DFT results

PBEsol run on Ti3Fe8Al [P3m1, #156], V(Ti)^{0} (next to 12 Fe and 4 Ti), calculated in a cell of 36 atoms finished: DOS within ~0.4 eV of E_F = 1.126 states/eV per atom, spin polarization ratio near the Fermi energy = -2.69 %, total magnetic moment per cell = 20.2 Bohr magnetons, maximum local spin moment = 1.298 Bohr magnetons
PBEsol run on Ca2Sn2AsP, (110) surface slab, around 12 angstroms thick, outermost calcium swapped out for strontium finished: average nearest-neighbor distance = 2.638 angstrom, geometric thickness (center to center of the outermost atoms) = 9.168 angstrom, first-neighbor distance from a substitutional site to the film's host atoms = 2.950 angstrom
LDA run on cesium tetraiodomercurate [P2_1, #4] finished: theoretical max. energy gap near E_F = 1.932 eV, theoretical gap between the highest occupied and lowest unoccupied levels = 1.932 eV
r²SCAN run on In6Sn [R-3, #148], Cd(Sn), 1-in-5 replacement (remark: doubtful: it includes the strain energy of another functional's geometry) finished: substitutional energy = -0.02 eV
r²SCAN run on TlSbSe2 [P1], As substituting for Se (site 2 of 4), 1 in 24 finished: substitutional energy = 1.58 eV
HISS run on (110) ferroelectric orthorhombic hafnium oxide surface, 7.2 Å thin film finished: electron affinity (EA) = 1.40 eV [expt.: HfO2 (phase not stated): electron affinity = 2.7 eV]
HSE06@PBE run on La2Y3LuO9 [P3m1, #156], V(O)^{0} (site 8 of 9), calculated in a cell of 45 atoms finished: theoretical max. energy gap near E_F = 3.266 eV, theoretical gap between the highest occupied and lowest unoccupied levels = 1.994 eV
HSE06 run on Hf3Zr2N5 [Cm, #8], Hf(Zr)^{0} (site 1 of 2), 30-atom simulation cell, with respect to the elemental phases (remark: doubtful: it includes the strain energy of another functional's geometry) finished: energy of formation = -0.01 eV
r2SCAN+D3(BJ)-ATM run on (101) La2PdO2 surface [I4/mmm, #139], 11.3 Å thin film finished: surface energy per unit area = 0.75 J/m2
PBEsol run on Nb2MoAlC2 [P3m1, #156] finished: DOS within ~0.4 eV of E_F = 0.472 states/eV per atom
HSE06 run on (100) MnFeSn4 surface [I422, #97], 6.5 Å thin film finished: theoretical VBM–CBM gap = 0.00 eV
r²SCAN run on Ti4Al3, (0001) film, about 11 Å thick (remark: doubtful: the cells may be in different spin or electronic states, so their differences needn't come from the stated change) finished: workfunction = 4.33 eV
HSE06 run on SrSiV2O8 [P-3, #147] finished: theoretical smallest valence-to-conduction band gap at the same k-point = 4.540 eV, harmonic average of the effective mass of holes over crystal directions = 1.711 mₑ
r2SCAN+D3(BJ)-ATM run on Sc3Rh2Ag [P4/mmm], (110) surface, 9.0 Å film finished: surface energy per unit area = 1.66 J/m2
HISS run on A15 V3Pd, Ca(V), x_Ca = 4.17% finished: DOS within ~0.4 eV of E_F = 0.602 states/eV per atom
LDA run on WMoAl2 [P4mm, #99], W(Mo)^{0}, 32-atom simulation cell, with respect to the elemental phases (remark: doubtful: it includes the strain energy of another functional's geometry) finished: energy of formation = 0.24 eV